First-principles data

compound  space group  theory  volume [Å3/atom]
SrAl3Si  I4mm  r²SCAN  21.2
La2HfTiO7  Ima2, No. 46  r²SCAN  13.6
MgIr8Al7  Pm-3m, No. 221  r²SCAN  13.5
RuAsTe  P21/c  r2SCAN+rVV10  19.7